Calculated properties

Crystal; Space group; System; Method; Remark; Result
Pt2FeNi2Si2; C2/m; spins up-up-down; HSE06 hybrid DFT; doubtful: the cells may be in different spin or electronic states, so their differences needn't come from the stated change; "largest spin moment on one atom 2.984 μB; energy relative to the parallel start -67.92 meV per Fe atom"
cesium iridium sulfide Cs₄IrS₄; C2/m; -; optB88-vdW; not the ground state; largest spin moment on one atom 1.366 μB
CrSiO₃; Pmma; parallel spin alignment; HSE06 hybrid DFT; -; largest spin moment on one atom 3.676 μB
Na2OsCl6; R-3; -1.5% biaxial strain in the (0001) plane, other dimensions held; PBEsol+SOC; -; "largest spin moment on one atom 1.057 μB; largest orbital moment on one atom, in size 0.348 μB"